Calculated properties

HSE06 run on Sn4HgSe5 (space group I4/mmm) finished: electronic DOS in a window of about ±0.2 eV centered on the Fermi energy = 0.204 states/eV per atom
optB88-vdW run on Ni7Pt (space group No. 187) finished: electronic DOS in a window of about ±0.2 eV centered on the Fermi energy = 1.907 states/eV per atom, spin polarization ratio near the Fermi energy = -79.30 %, largest on-site spin moment = 0.679 μ_B